Computed values

Formula, Symmetry, Case, Method, Remark, Magnetic moment per atom [μ_B/atom]
SrBaHfVO6, F-43m, opposite spins on successive (001) layers, GGA-PBEsol, -, 0.00
Pt2Ni9Ge, P4/mmm, -, BEEF-vdW, -, 0.34
Ru4IrCoSi2, P-4m2, -, HSE, -, 0.80
BaCeCo2O6, P4/mmm, under 4 GPa pressure, optPBE-vdW, doubtful, 0.02
CaCu3O4, Cmmm, -, r²SCAN+D3(BJ), -, 0.12
Fe2Sb3, R-3c, (0001) in-plane biaxial strain of -1.5%, HSE, -, 1.05
Mo2Co5Ni, Amm2, -, HSE03, -, 0.69
Mn3Sn2Se2, R-3m, on the lattice of Mn3Sn2S2, SCAN, "doubtful: a control may not isolate what it is meant to, or may not be quite as described", 0.90
Pt4NiCu5, P4/mmm, (001) in-plane biaxial strain of -1%, r²SCAN, -, 0.07
ordered MnSe0.5Te0.5, Pmmn, -, rSCAN, not the ground state, 2.49
Ca3Fe2O5Br2, I4/mmm, -, DFT-LDA, -, 0.60
Co3NiCu2, P4mm, "biaxially strained by +1% in the (001) plane, cell otherwise fixed", SCAN+rVV10, -, 1.02